{"formula": "CrIr3", "sg": "No. 221", "case": "+0.75% [111] uniaxial strain", "xc": "OFR2", "mean density of states in a window of roughly ±0.2 eV centred on EF [states/eV per atom]": 0.709, "average electron speed at the Fermi level [10⁵ m/s]": 5.778, "near-EF spin polarization [%]": 40.45, "highest spin magnetic moment among all atomic sites [Bohr magnetons]": 1.942, "strain energy per atom [meV atom⁻¹]": 1.499, "axial stress under uniaxial loading (tensile positive) [GPa]": 4.795}